[r²SCAN] Ce2Ir4GeSi3 in P-4m2: magnetic moment = 0.0 μB/atom
[r²SCAN] Mn12Er2P7 in P-6, no. 174: total magnetic moment μ_tot excluding 4f electrons = 0.00 μB per formula unit
[r2SCAN+U] PuRb3Br7 in Cm, no. 8: ⟨V_Bader⟩(Rb) = 30.5 Å^3, ⟨V_Bader⟩(Pu) = 19.2 Å^3, ⟨V_Bader⟩(Br) = 42.7 Å^3
[r2SCAN+rVV10] Mg5TeSe4 in I-4m2, no. 119: ab-plane effective electron mass = 0.23 m_e, electron m* (∥ c) = 0.24 m_e